Simulation summary

We ran PET-OMat-S (machine-learned potential) on Cu2NiSn4 (space group C2/m, No. 12) and found that its formation energy is -0.09 eV/atom.

We ran HSE06 on LiNaO4S (space group I-4, No. 82) and found that its mean electron effective mass is 0.61 m_e.

We ran r2SCAN on CaMgNi2P2 (space group P-3m1, No. 164) and found that its calculated band gap is 0.00 eV.

We ran r2SCAN on Cd5ZnSeS3Te2 (space group Cm) (-1% biaxial strain in the (010) plane) (remark: without LO-TO splitting) and found that its highest zone-center phonon frequency is 295 cm-1.

We ran r2SCAN+rVV10 on LiMnCl6 (space group C2/m) (on the lattice of LiTcCl6) and found that its calculated band gap is 0.40 eV.

When VIr2Ga (space group Fm-3m) is calculated with rSCAN, the density of states within about 0.2 eV of the Fermi level is 0.967 states/eV per atom, the mean Fermi velocity is 1.544 10⁵ m/s, the spin polarisation near the Fermi level is 95.15 % and the largest spin moment on one atom is 1.622 μB.

When AuV (space group P4/nmm, No. 129) is calculated with LDA, the density of states within about 0.2 eV of the Fermi level is 1.335 states/eV per atom, the mean Fermi velocity is 2.173 10⁵ m/s, the spin polarisation near the Fermi level is 5.89 % and the largest spin moment on one atom is 0.195 μB.

We ran LDA on Sb3Se2 (space group R-3m, No. 166) (-3.6% biaxial strain in the (0001) plane, other dimensions held) (remark: without LO-TO splitting) and found that its highest zone-center phonon frequency is 190 cm-1.